Calculated properties

## H/Ru(101̄0), H coverage 1.4 atoms/nm², lowest-energy site
rev-vdW-DF2 results
h_H above the clean-surface top atomic plane: 0.93 angstrom
closest hydrogen–ruthenium contact distance: 1.86 angstrom
q_Bader(H): -0.23 e